{"formula": "ZnTl2SiP4", "sg": "I-42m", "xc": "DFT-PBEsol", "atomic volume [Å³ per atom]": 22.5}
{"formula": "Y3NO3", "sg": "R-3m", "xc": "EV93", "mean high-frequency relative permittivity": 4.701, "directionally averaged long-wavelength refractive index": 2.168, "birefringence (ne − no)": 0.100}